First-principles data

Calculations on CaZn4O5 (space group P3m1) with DFT-r2SCAN yield a mass per unit volume of 4.93 g/cm^3, a decomposition energy ΔEd (compound minus competing phases) of 98 meV/atom and an atomization energy per atom of 4.05 eV atom⁻¹.

With r2SCAN+U, we obtain for CrGeO4 (space group I41md) a mass per unit volume of 5.56 g/cm^3, a decomposition energy ΔEd (compound minus competing phases) of 23 meV/atom and an electronic DOS g(EF) of 0.04 per eV per atom.

Calculations on Al8BiAs7 (space group F-43m) with DFT-r2SCAN yield a mass per unit volume of 4.12 g/cm^3, a decomposition energy ΔEd (compound minus competing phases) of 36 meV/atom and an atomization energy per atom of 3.71 eV atom⁻¹.

With DFT-r2SCAN, we obtain for K3SrNb4O12 (space group Im-3m) a mass per unit volume of 4.97 g/cm^3, a decomposition energy ΔEd (compound minus competing phases) of -11 meV/atom, an atomization energy per atom of 6.10 eV atom⁻¹ and an electronic DOS g(EF) of 0.15 per eV per atom.

Calculations on ordered Mg0.25Cd0.25Zn0.5S (space group I-42m) with DFT-r2SCAN yield a mass per unit volume of 3.79 g/cm^3, a decomposition energy ΔEd (compound minus competing phases) of 25 meV/atom and an atomization energy per atom of 3.28 eV atom⁻¹.

Calculations on TcAl (space group P4/nmm) with DFT-r2SCAN yield a mass per unit volume of 7.42 g/cm^3, a decomposition energy ΔEd (compound minus competing phases) of 33 meV/atom, an atomization energy per atom of 5.39 eV atom⁻¹ and an electronic DOS g(EF) of 0.16 per eV per atom.

With DFT-r2SCAN, we obtain for ScTaC (space group R-3m) a mass per unit volume of 8.59 g/cm^3, a decomposition energy ΔEd (compound minus competing phases) of 73 meV/atom and an electronic DOS g(EF) of 0.75 per eV per atom.

Calculations on FeCo4Al3 (space group P4/mmm) with DFT-r2SCAN yield a mass per unit volume of 6.79 g/cm^3, a decomposition energy ΔEd (compound minus competing phases) of 21 meV/atom, an atomization energy per atom of 4.74 eV atom⁻¹ and an electronic DOS g(EF) of 0.23 per eV per atom.

When SmCrO3 (Pnma) is measured, the density is 7.352 g/cm³ (perovskite, from unit-cell volume). With r2SCAN+U, we obtain for perovskite samarium orthochromite a mass per unit volume of 7.34 g/cm^3 and a decomposition energy ΔEd (compound minus competing phases) of -99 meV/atom.

Calculations on Co2Ru (space group Fd-3m) with DFT-r2SCAN yield a mass per unit volume of 10.07 g/cm^3, a decomposition energy ΔEd (compound minus competing phases) of 119 meV/atom, an atomization energy per atom of 5.13 eV atom⁻¹ and an electronic DOS g(EF) of 0.44 per eV per atom.

With DFT-r2SCAN, we obtain for Lu2BeO4 (space group Pnma) a mass per unit volume of 8.14 g/cm^3, a decomposition energy ΔEd (compound minus competing phases) of 42 meV/atom and an atomization energy per atom of 6.97 eV atom⁻¹.

When K2TiO3 (Cmcm) is measured, the density is 3.1 g/cm³. With r2SCAN+U, we obtain for potassium metatitanate (space group Cmcm) a mass per unit volume of 3.03 g/cm^3 and a decomposition energy ΔEd (compound minus competing phases) of -51 meV/atom.

Calculations on PbSe3 (space group P21/m) with r2SCAN+rVV10 yield a mass per unit volume of 6.25 g/cm^3, a decomposition energy ΔEd (compound minus competing phases) of 93 meV/atom and an atomization energy per atom of 3.04 eV atom⁻¹.

With DFT-r2SCAN, we obtain for Y5AsS4 (space group I4/m) a mass per unit volume of 4.92 g/cm^3, a decomposition energy ΔEd (compound minus competing phases) of 0 meV/atom, an atomization energy per atom of 5.71 eV atom⁻¹ and an electronic DOS g(EF) of 0.42 per eV per atom.

Calculations on Ag2AlBS4 (space group I-4) with DFT-r2SCAN yield a mass per unit volume of 4.25 g/cm^3, a decomposition energy ΔEd (compound minus competing phases) of 28 meV/atom and an atomization energy per atom of 4.03 eV atom⁻¹.

With DFT-r2SCAN, we obtain for Y4ZnS3 (space group I4/mmm) a mass per unit volume of 4.86 g/cm^3, a decomposition energy ΔEd (compound minus competing phases) of 11 meV/atom, an atomization energy per atom of 5.15 eV atom⁻¹ and an electronic DOS g(EF) of 0.31 per eV per atom.

In experiments on Dy3CuSiS7 (P63), the density is 5.591 g/cm³ (hexagonal, calculated from X-ray cell). With r2SCAN+rVV10, we obtain for Dy3CuSiS7 (space group P63) a mass per unit volume of 5.64 g/cm^3 and a decomposition energy ΔEd (compound minus competing phases) of -44 meV/atom.

With DFT-r2SCAN, we obtain for CaTe2O5 (space group P21/c) a mass per unit volume of 4.56 g/cm^3, a decomposition energy ΔEd (compound minus competing phases) of -15 meV/atom and an atomization energy per atom of 4.36 eV atom⁻¹.

Experimentally, YB2 (P6/mmm) has a density of 5.05 g/cm³ (AlB2 type, calculated from lattice parameters). With DFT-r2SCAN, we obtain for AlB2-type yttrium diboride (space group P6/mmm) a mass per unit volume of 5.04 g/cm^3, a decomposition energy ΔEd (compound minus competing phases) of -8 meV/atom, an atomization energy per atom of 6.12 eV atom⁻¹ and an electronic DOS g(EF) of 0.28 per eV per atom.

Calculations on SrFeSbO5 (space group P-1) with r2SCAN+U yield a mass per unit volume of 5.27 g/cm^3 and a decomposition energy ΔEd (compound minus competing phases) of 17 meV/atom.

When NiAl3 (Pnma) is measured, the density is 3.957 g/cm³ (X-ray). Calculations on D011 nickel trialuminide with DFT-r2SCAN yield a mass per unit volume of 4.05 g/cm^3, a decomposition energy ΔEd (compound minus competing phases) of -12 meV/atom, an atomization energy per atom of 4.27 eV atom⁻¹ and an electronic DOS g(EF) of 0.26 per eV per atom.

Experiment gives La2O2S (P-3m1) a density of 5730 kg/m³. With DFT-r2SCAN, we obtain for hexagonal lanthanum oxysulphide a mass per unit volume of 5.72 g/cm^3, a decomposition energy ΔEd (compound minus competing phases) of -121 meV/atom and an atomization energy per atom of 6.75 eV atom⁻¹.

With DFT-r2SCAN, we obtain for Sr7Sn(BO3)6 (space group R-3) a mass per unit volume of 4.34 g/cm^3, a decomposition energy ΔEd (compound minus competing phases) of -5 meV/atom and an atomization energy per atom of 6.21 eV atom⁻¹.

Calculations on Nb2Cr2C3 (space group C2/m) with DFT-PBEsol yield a mass per unit volume of 7.21 g/cm^3, a decomposition energy ΔEd (compound minus competing phases) of 12 meV/atom and an electronic DOS g(EF) of 0.53 per eV per atom.

Calculations on ErHSe (space group P-6m2) with r2SCAN+rVV10 yield a mass per unit volume of 8.67 g/cm^3 and a decomposition energy ΔEd (compound minus competing phases) of -145 meV/atom.

Calculations on Sc2Fe3Ir (space group P63/mmc) with DFT-r2SCAN yield a mass per unit volume of 8.19 g/cm^3, a decomposition energy ΔEd (compound minus competing phases) of 40 meV/atom, an atomization energy per atom of 5.30 eV atom⁻¹ and an electronic DOS g(EF) of 0.55 per eV per atom.

Calculations on In3VO6 (space group R3) with r2SCAN+U yield a mass per unit volume of 6.76 g/cm^3 and a decomposition energy ΔEd (compound minus competing phases) of 44 meV/atom.

With r2SCAN+rVV10, we obtain for CuAlP2S6 (space group R3) a mass per unit volume of 2.90 g/cm^3, a decomposition energy ΔEd (compound minus competing phases) of 3 meV/atom and an atomization energy per atom of 3.89 eV atom⁻¹.

Calculations on bismuth scandium oxide (space group R3c) with DFT-r2SCAN yield a mass per unit volume of 7.27 g/cm^3, a decomposition energy ΔEd (compound minus competing phases) of 27 meV/atom and an atomization energy per atom of 5.51 eV atom⁻¹.

With DFT-r2SCAN, we obtain for BaZn2Si2O7 (space group Cmcm) a mass per unit volume of 4.31 g/cm^3, a decomposition energy ΔEd (compound minus competing phases) of -3 meV/atom and an atomization energy per atom of 5.53 eV atom⁻¹.

With DFT-r2SCAN, we obtain for Mg2CdTe3 (space group Cc) a mass per unit volume of 4.39 g/cm^3, a decomposition energy ΔEd (compound minus competing phases) of 2 meV/atom and an atomization energy per atom of 2.78 eV atom⁻¹.

Calculations on Y6TaO12 (space group R-3) with r2SCAN+rVV10 yield a mass per unit volume of 5.90 g/cm^3, a decomposition energy ΔEd (compound minus competing phases) of 23 meV/atom, an atomization energy per atom of 7.32 eV atom⁻¹ and an electronic DOS g(EF) of 0.44 per eV per atom.